First-principles data

Compound & Case & Method & Remark & Result \\
\hline
polar Pca2₁ HfO$_2$ with cation-site La and anion-site F fractions of 12.5% and 6.25% respectively & fully relaxed, one Hf$_{28}$La$_4$O$_{60}$F$_4$ SQS, uniform shift-across (SA) switching path through Pbcm, O passing through the cation planes & r²SCAN+rVV10 & - & V/N$_{cation}$ at the transition state 34.27 Å³; calculated energy band gap (at the transition state) 4.41 eV \\
Mg-substituted polar orthorhombic HfO$_2$ with Mg on 3.12% of cation sites and 1.56% of the O sites vacant to compensate it & (111) film, +3% biaxial strain, one Hf$_{31}$MgO$_{63}$ SQS, lowest-barrier unconstrained switching path found, 32 f.u. & r²SCAN+rVV10 & - & V/N$_{cation}$ at the transition state 33.80 Å³; calculated energy band gap (at the transition state) 4.61 eV \\
(Zn, V) co-doped layered hexagonal AlN with 33.3% Zn and 16.7% V on the cation sites, layers held flat & zero external stress, random alloy modelled by one Al$_{24}$Zn$_{16}$V$_8$N$_{48}$ SQS & r²SCAN+rVV10 & - & crystal volume per cation-sublattice site 20.77 Å³; c-to-a ratio 1.311 \\
Al-substituted polar orthorhombic Hf$_{0.5}$Zr$_{0.5}$O$_2$ with Al on 6.25% of cation sites and 1.56% of the O sites vacant to compensate it & (001) film, +2% biaxial strain, one Hf$_{15}$Zr$_{15}$Al$_2$O$_{63}$ SQS & r²SCAN+rVV10 & - & crystal volume per cation-sublattice site 34.18 Å³; mean polar off-site displacement of the anion sublattice from fluorite 0.212 Å; half the trace of the in-plane stress tensor (tensile positive) 7.4 GPa \\
antipolar orthorhombic (Pbca) HfO2 with La on 6.25% of the cation sites and compensating vacancies on 1.56% of the O sites, with the dopants filling adjacent cation planes in turn, normal to the polar phase's c axis & supercell of Hf$_{30}$La$_2$O$_{63}$, σ$_{ij}$ = 0 for all components & r²SCAN+rVV10 & - & crystal volume per cation-sublattice site 33.49 Å³ \\
Al$_{0.75}$Sc$_{0.25}$N, layered hexagonal, buckling suppressed by constraint, La dopant on 16.7% of cation sites & zero external stress, random alloy modelled by one Al$_{28}$Sc$_{12}$La$_8$N$_{48}$ SQS & r²SCAN+rVV10 & - & crystal volume per cation-sublattice site 24.86 Å³; c-to-a ratio 1.273 \\
ZB Al$_{0.83}$Sc$_{0.17}$N containing 16.7% lutetium (cation basis) & zero external stress, random alloy modelled by one Al$_{32}$Sc$_8$Lu$_8$N$_{48}$ SQS & r²SCAN+rVV10 & - & crystal volume per cation-sublattice site 23.84 Å³ \\
vacancy-compensated Y-doped Hf$_{0.5}$Zr$_{0.5}$O$_2$ in the antipolar Pbca structure, 6.25% Y on cation sites, 1.56% V_O on O sites & Hf$_{15}$Zr$_{15}$Y$_2$O$_{63}$ SQS supercell, one configuration, matched to the polar phase's (001) plane at +1% biaxial strain, own lowest-energy orientation & r²SCAN+rVV10 & - & crystal volume per cation-sublattice site 33.89 Å³; half the trace of the in-plane stress tensor (tensile positive) 2.9 GPa \\
polar orthorhombic (Pca21) Hf0.5Zr0.5O2 with In on 12.5% of the cation sites and Ta on 12.5% of the cation sites & stress-free, one quasi-random Hf12Zr12In4Ta4O64 cell, uniform polarization reversal through the tetragonal structure & r²SCAN+rVV10 & - & V/N$_{cation}$ at the transition state 33.65 Å³; calculated energy band gap (at the transition state) 4.26 eV \\
wurtzite-type GaN with scandium on 33.3% of the cation sites, filling adjoining basal planes sequentially & supercell of Ga$_{32}$Sc$_{16}$N$_{48}$, σ$_{ij}$ = 0 for all components & r²SCAN+rVV10 & - & crystal volume per cation-sublattice site 24.58 Å³; c-to-a ratio 1.610; average internal parameter u 0.3803 \\
Lu/Nb co-doped tetragonal HfO$_2$ (P42/nmc) with 6.25% Lu and 6.25% Nb on the cation sites & zero external stress, random alloy modelled by one Hf$_{28}$Lu$_2$Nb$_2$O$_{64}$ SQS & r²SCAN+rVV10 & - & crystal volume per cation-sublattice site 33.21 Å³ \\
rock salt AlN with Ca on 16.7% of the cation sites and Si on 16.7% of the cation sites & stress-free, one quasi-random Al32Ca8Si8N48 cell & r²SCAN+rVV10 & - & crystal volume per cation-sublattice site 19.18 Å³ \\
Al-substituted polar orthorhombic HfO$_2$ with Al on 12.5% of cation sites and 3.12% of the O sites vacant to compensate it & fully relaxed, one Hf$_{28}$Al$_4$O$_{62}$ SQS, uniform shift-across (SA) switching path through Pbcm, O passing through the cation planes & r²SCAN+rVV10 & a more distorted form of the stress-free polar phase is lower & V/N$_{cation}$ at the transition state 31.52 Å³; calculated energy band gap (at the transition state) 3.79 eV \\
vacancy-compensated Al-doped ZrO$_2$ in the antipolar Pbca structure, 6.25% Al on cation sites, 1.56% V_O on O sites & Zr$_{30}$Al$_2$O$_{63}$ SQS supercell, one configuration, matched to the polar phase's (111) plane at +1% biaxial strain, own lowest-energy orientation & r²SCAN+rVV10 & - & crystal volume per cation-sublattice site 33.91 Å³; half the trace of the in-plane stress tensor (tensile positive) 5.4 GPa \\
magnesium- and titanium-codoped wurtzite Al$_{0.75}$Sc$_{0.25}$N, with 8.33% and 8.33% of cation sites occupied, respectively & zero external stress, random alloy modelled by one Al$_{28}$Sc$_{12}$Ti$_4$Mg$_4$N$_{48}$ SQS & r²SCAN+rVV10 & - & crystal volume per cation-sublattice site 23.05 Å³; c-to-a ratio 1.522; average internal parameter u 0.3966 \\
Al,Sc-codoped polar orthorhombic (Pca2_1) ZrO$_2$ with Al on 3.12% and Sc on 3.12% of the cation sites and compensating vacancies on 1.56% of the O sites & fully relaxed, one Zr$_{30}$AlScO$_{63}$ SQS, uniform shift-across (SA) switching path through Pbcm, O passing through the cation planes & r²SCAN+rVV10 & - & V/N$_{cation}$ at the transition state 32.90 Å³; calculated energy band gap (at the transition state) 3.89 eV \\
tetragonal (P42/nmc) HfO$_2$ doped with 75 at.% Zr (cation basis) & zero external stress, random alloy modelled by one Zr$_{24}$Hf$_8$O$_{64}$ SQS & r²SCAN+rVV10 & - & crystal volume per cation-sublattice site 33.42 Å³ \\
polar o-ZrO$_2$ with 6.25% of the cations replaced by Ge & Zr$_{30}$Ge$_2$O$_{64}$ SQS supercell, one configuration, matched to the polar phase's (001) plane at -1% biaxial strain, own lowest-energy orientation & r²SCAN+rVV10 & - & crystal volume per cation-sublattice site 33.37 Å³; half the trace of the in-plane stress tensor (tensile positive) -4.1 GPa \\
Al$_{0.75}$Sc$_{0.25}$N, layered hexagonal, buckling suppressed by constraint, La dopant on 8.33% of cation sites & on a wurtzite-phase (0001) template at -1% epitaxial strain, single quasirandom Al$_{32}$Sc$_{12}$La$_4$N$_{48}$ supercell & r²SCAN+rVV10 & - & crystal volume per cation-sublattice site 22.05 Å³; c-to-a ratio 1.471; half the trace of the in-plane stress tensor (tensile positive) -27.6 GPa \\
wurtzite Al$_{0.67}$Sc$_{0.33}$N with 16.7% La on the cation sublattice & (0001) film, -1% biaxial strain, one Al$_{24}$Sc$_{16}$La$_8$N$_{48}$ SQS & r²SCAN+rVV10 & - & crystal volume per cation-sublattice site 25.85 Å³; c-to-a ratio 1.543; average internal parameter u 0.3947; half the trace of the in-plane stress tensor (tensile positive) -2.0 GPa \\
wurtzite Al$_{0.75}$Sc$_{0.25}$N with 16.7% Y on the cation sublattice & (0001) film, -3% biaxial strain, one Al$_{28}$Sc$_{12}$Y$_8$N$_{48}$ SQS & r²SCAN+rVV10 & - & crystal volume per cation-sublattice site 24.01 Å³; c-to-a ratio 1.614; average internal parameter u 0.3835; half the trace of the in-plane stress tensor (tensile positive) -7.9 GPa \\
zinc blende AlN co-doped with 4.17% Li and 4.17% V on the cation sites & zero external stress, random alloy modelled by one Al$_{44}$Li$_2$V$_2$N$_{48}$ SQS & r²SCAN+rVV10 & - & crystal volume per cation-sublattice site 20.96 Å³ \\
wurtzite AlN with 16.7% Sc on the cation sublattice & (0001) film, +1% biaxial strain, Al$_{40}$Sc$_8$N$_{48}$ SQS cell, homogeneous polarization switching via the h-BN-like structure & r²SCAN+rVV10 & - & V/N$_{cation}$ at the transition state 19.64 Å³; transition-state c/a ratio 1.369; calculated energy band gap (at the transition state) 2.38 eV \\
wurtzite AlN with Lu on 33.3% of the cation sites & (0001) film at +3% biaxial strain, one quasi-random Al32Lu16N48 cell, uniform polarization reversal through the layered hexagonal structure & r²SCAN+rVV10 & - & V/N$_{cation}$ at the transition state 22.84 Å³; transition-state c/a ratio 1.329; calculated energy band gap (at the transition state) 1.79 eV \\
yttrium-doped Ga$_{0.75}$Sc$_{0.25}$N, rocksalt phase, doping level 8.33% of cation sites & zero external stress, random alloy modelled by one Ga$_{32}$Sc$_{12}$Y$_4$N$_{48}$ SQS & r²SCAN+rVV10 & - & crystal volume per cation-sublattice site 20.75 Å³ \\
polar orthorhombic (Pca21) HfO2 with Ce on 6.25% of the cation sites & (111) film at +1% biaxial strain, one quasi-random Hf30Ce2O64 cell, uniform polarization reversal through the tetragonal structure & r²SCAN+rVV10 & - & V/N$_{cation}$ at the transition state 33.84 Å³; calculated energy band gap (at the transition state) 2.63 eV \\
Hf-doped wurtzite Al$_{0.75}$Sc$_{0.25}$N with Hf on 6.25% of cation sites and charge-compensating vacancies on 2.08% of cation sites & (0001) film, -2% biaxial strain, one Al$_{32}$Sc$_{12}$Hf$_3$N$_{48}$ SQS & r²SCAN+rVV10 & - & crystal volume per cation-sublattice site 22.45 Å³; c-to-a ratio 1.570; average internal parameter u 0.3937; half the trace of the in-plane stress tensor (tensile positive) -6.7 GPa \\
wurtzite GaN with Sb on 8.33% of the cation sites & stress-free, one quasi-random Ga44Sb4N48 cell & r²SCAN+rVV10 & - & crystal volume per cation-sublattice site 23.48 Å³; c-to-a ratio 1.629; average internal parameter u 0.3767 \\
layered hexagonal (held flat) GaN with O on 12.5% of the anion sites and compensating vacancies on 4.17% of the cation sites & stress-free, Ga46N42O6 cell & r²SCAN+rVV10 & - & crystal volume per cation-sublattice site 21.98 Å³; c-to-a ratio 1.407 \\
polar orthorhombic (Pca21) Hf0.5Zr0.5O2 with Ga on 12.5% of the cation sites and Nb on 12.5% of the cation sites & stress-free, one quasi-random Hf12Zr12Ga4Nb4O64 cell, uniform polarization reversal with the polar and spacer layers swapping roles & r²SCAN+rVV10 & another path to the same state is lower & V/N$_{cation}$ at the transition state 34.47 Å³; calculated energy band gap (at the transition state) 3.77 eV \\
lithium- and niobium-codoped wurtzite GaN, with 4.17% and 4.17% of cation sites occupied, respectively & zero external stress, random alloy modelled by one Ga$_{44}$Li$_2$Nb$_2$N$_{48}$ SQS & r²SCAN+rVV10 & - & crystal volume per cation-sublattice site 22.86 Å³; c-to-a ratio 1.622; average internal parameter u 0.3777 \\
P42/nmc tetragonal HfO$_2$, Ca on 3.12% of cation sites, compensating O vacancies on 1.56% of O sites & zero external stress, random alloy modelled by one Hf$_{31}$CaO$_{63}$ SQS & r²SCAN+rVV10 & - & crystal volume per cation-sublattice site 33.08 Å³ \\